Computed values

Formula  Symmetry  System  Functional  Remark  Result
ScAg5Si  P4/mmm  same cell size and shape as ScPt5Si  r²SCAN  -  mean NN distance 2.560 Å; Ag-site bond distance averaged over the first neighbor shell 2.679 Å
ZnAlAsSe  R3m  -0.5% biaxial strain parallel to (0001)  BEEF-vdW  -  strain-induced change in total energy 0.545 meV per atom; average in-plane stress (tensile positive) -0.665 GPa
Ga2Al3P4As  Imm2  -2.4% biaxial strain in the (010) plane  PBEsol  -  lowest q = 0 optical phonon frequency ν_opt (minus sign if imaginary) 74.15 cm-1
Ti2Bi5S12  C2/m  -  r²SCAN+rVV10  -  ΔE_f -0.76 eV atom⁻¹
LiN3  R-3m  -  WC  -  lowest q = 0 optical phonon frequency ν_opt (minus sign if imaginary) 130.6 cm-1
Al5As4Sb  R3m  -  PBEsol  -  ΔE_f -0.35 eV atom⁻¹
Gd3AlC  Pm-3m  -  r²SCAN  without LO-TO splitting  highest phonon wavenumber at q = 0 (without LO–TO splitting) 259 cm-1
Ta2NbSi  Ama2  -  r²SCAN+D3(BJ)-ATM+SOC  -  average volume per atom 16.4 Å³/atom
BeSiB  F-43m  -  HSE06  -  computed E_gap 0.00 eV
CdZn2O3  P3m1  -  HSE06  without LO-TO splitting  highest phonon wavenumber at q = 0 (without LO–TO splitting) 584 cm-1
ZrSSe  P21/m  +0.75% biaxial strain in the (100) plane  optPBE-vdW  -  strain-induced change in total energy 1.079 meV per atom; average in-plane stress (tensile positive) 0.974 GPa
HfSe2Br2  C2/m  -  GW (G₀W₀@PBEsol)  -  computed E_gap 2.38 eV
CaLaPdCu  Amm2  -  r²SCAN  -  bulk resistivity at room temperature 34.7 μΩ·cm
Nb4B2SnTe  P-6m2  uniaxially strained by -2.4% along [11-20]  r²SCAN  -  cell parameter a 3.408 Å; lattice parameter c 13.30 Å; volumetric mass density 8.055 g/cm³; mean NN distance 2.427 Å; minimum first-shell coordination distance d_min of B 2.263 Å; distance from boron to the furthest atom in its first coordination sphere 2.295 Å
Pb3SnO6  R-3  -  r²SCAN+rVV10  -  hole effective mass (harmonic mean over directions) 1.327 m_e
Nb8MoW  P-1  -  r²SCAN  -  longitudinal sound velocity v_l (polycrystalline) 4.984 km s⁻¹; v_t (polycrystal) 1.934 km s⁻¹; Debye temperature from elastic constants 251.5 K